DFT results

* Si(111):H, reaction SiCl2(g) + H* → SiHCl2* (insertion in a surface bond) at a surface Si atom, 1.15 nm² simulation cell: r²SCAN+rVV10 length of the new Si-Si bond in the product 2.36 Å, length of the new Si-H bond in the product 1.48 Å
* otherwise H-passivated 4H-SiC(0001), reaction SiCl3CH3(g) → SiCl2CH3* + Cl* (dissociative adsorption) at two neighbouring top atoms (bare Si and bare Si), 0.98 nm² simulation cell: r²SCAN+rVV10 length of the new Si-Si bond in the product 2.54 Å, length of the new Cl-Si bond in the product 2.07 Å
* clean Si0.5Ge0.5(001)-2×1, strained to the lattice of Si (−2.0%), reaction SiH3CH3(g) → SiH2CH3* + H* (dissociative adsorption) at the two atoms of one dimer (bare Si and bare Si), 2.36 nm² cell: r²SCAN+rVV10 (remark: one random arrangement of the alloy) length of the new Si-Si bond in the product 2.34 Å, length of the new H-Si bond in the product 1.49 Å